compound	space group	case	functional	remark	result
silicon adatom on a (112)-oriented, Si-terminated surface of ThSi2-structure LaSi2	-	ideal cut, lowest-energy termination	PBEsol	the same calculation in r2SCAN missed its lab check on pure metals' adatoms; this ideal face wouldn't be stable in equilibrium	migration barrier across [-110] 1.38 eV
tungsten mononitride	Pm-3m	Ag interstitial migration	HSE06 on r²SCAN geometries	not checked against measurements; a hybrid on so coarse a k-mesh is unreliable in a metal	migration energy for three-dimensional diffusion 4.38 eV
NiSi	Pnma	interstitial Si	PBEsol	the same calculation in r2SCAN missed its lab check on diffusion in compounds; its lowest form is Si on Ni's site plus Ni interstitial	activation energy for migration along [001] 1.12 eV; activation enthalpy for diffusion parallel to c, ΔH_f + ΔH_m, at stoichiometry and 300 °C 4.00 eV; diffusion barrier along [001] with the lowest metastable state along the pathway as the energy zero 0.38 eV
Al	Fm-3m	N migration by the interstitial mechanism, path: the lowest for long-range travel	r2SCAN	-	E_mig 1.05 eV